First-principles data

crystal  space group  theory  formation energy per atom [eV atom⁻¹]
CsYS2  P6_3/mmc  r2SCAN meta-GGA  -2.18